Computed values

WC predicts that the (001) face of lead(IV) sulfide (PbS2) in Pnnm (10.9 Å thick film) (remark: doubtful: it includes the strain energy of another functional's geometry) has a surface energy of 0.30 J/m².
DFT (PBEsol) gives the CIn2Ti4(001) surface in I4_1/amd (19.1 Å thick film) a calculated band gap of 0.00 eV.
PBEsol+SOC predicts that the BaGe2Mn2(100) surface in I4/mmm (4.0 Å thick film) has a net moment of 1.28 μB per atom.
HISS gives the (10-11) surface of Ni6Ga8Al in R-3 (11.1 Å film) (remark: doubtful: it includes the strain energy of another functional's geometry) a surface energy of 1.86 J/m².